DFT results

- amorphous InGaZnO4 of low density (4.75 g/cm³), O atom (neighbours Zn at 1.86 Å (which has 4 O), Zn at 1.91 Å (4 O), In at 2.05 Å (3 O); 5.09 Å from the defect) at an O vacancy holding one H (charge 0; as H on metal; the missing O was bonded to 1 Ga and 2 Zn; nearest metals Ga at 1.7 Å, Zn at 2.8 Å, Zn at 2.8 Å, In at 3.0 Å and In at 3.6 Å): DFT (r2SCAN) (remark: a learned potential made the glass; this form is never the stable one in HSE06) s-like net spin within the atom's PAW radius 0.007 electrons, np↑ − np↓ within the atomic PAW sphere 0.055 electrons